Calculated properties

## AgAlTeSe [Cc]
r2SCAN+rVV10 results
stiffness matrix element C44: 23.7 GPa
stiffness matrix element C55: 22.4 GPa
stiffness matrix element C66: 12.5 GPa
stiffness matrix element C15: -1.5 GPa
stiffness matrix element C25: 1.9 GPa
stiffness matrix element C35: -0.4 GPa

## RuBr3 [Pmmn]
r2SCAN+rVV10 results
stiffness matrix element C11: 101 GPa
stiffness matrix element C12: 7.0 GPa
stiffness matrix element C13: 6.8 GPa
stiffness matrix element C22: 28.1 GPa
stiffness matrix element C23: 7.4 GPa
stiffness matrix element C33: 27.7 GPa

## CuPdTe4 [P2/m]
DFT-r2SCAN results
stiffness matrix element C46: 15.7 GPa

## MnV3(PO4)6 [P1]
r2SCAN+U results
stiffness matrix element C24: 6.4 GPa
stiffness matrix element C25: 2.6 GPa
stiffness matrix element C26: -3.7 GPa
stiffness matrix element C34: -1.1 GPa
stiffness matrix element C35: 3.0 GPa
stiffness matrix element C36: -1.5 GPa

## CaLaSi2 [Cmcm]
DFT-r2SCAN results
stiffness matrix element C11: 118 GPa
stiffness matrix element C12: 36.0 GPa
stiffness matrix element C13: 49.3 GPa
stiffness matrix element C22: 71.0 GPa
stiffness matrix element C23: 20.6 GPa
stiffness matrix element C33: 146 GPa

## Sr5In2 [Ibam]
DFT-r2SCAN results
stiffness matrix element C44: 17.0 GPa
stiffness matrix element C55: 14.6 GPa
stiffness matrix element C66: 16.4 GPa

## La21Mn8Si7C12 [Fm-3m]
DFT-r2SCAN results
stiffness matrix element C11: 115 GPa
stiffness matrix element C12: 42.2 GPa
stiffness matrix element C44: 43.8 GPa

## BaRuInGa2 [P4/mmm]
DFT-r2SCAN results
stiffness matrix element C11: 191 GPa
stiffness matrix element C12: 21.8 GPa
stiffness matrix element C13: 15.5 GPa
stiffness matrix element C33: 194 GPa
stiffness matrix element C44: 20.3 GPa
stiffness matrix element C66: 31.2 GPa

## ZrVCr [Imma]
DFT-r2SCAN results
stiffness matrix element C11: 125 GPa
stiffness matrix element C12: 85.9 GPa
stiffness matrix element C13: 72.1 GPa
stiffness matrix element C22: 150 GPa
stiffness matrix element C23: 92.8 GPa
stiffness matrix element C33: 138 GPa

## Zr2MnRh [P4/mmm]
DFT-r2SCAN results
stiffness matrix element C11: 160 GPa
stiffness matrix element C12: 106 GPa
stiffness matrix element C13: 89.8 GPa
stiffness matrix element C33: 154 GPa
stiffness matrix element C44: 54.0 GPa
stiffness matrix element C66: 55.1 GPa

## Cr2NiB2 [Immm]
DFT-r2SCAN results
stiffness matrix element C44: 148 GPa
stiffness matrix element C55: 223 GPa
stiffness matrix element C66: 227 GPa

## Ba2CaPd4Ge3 [P-4m2]
DFT-r2SCAN results
stiffness matrix element C11: 109 GPa
stiffness matrix element C12: 46.0 GPa
stiffness matrix element C13: 59.2 GPa
stiffness matrix element C33: 95.3 GPa
stiffness matrix element C44: 24.1 GPa
stiffness matrix element C66: 21.6 GPa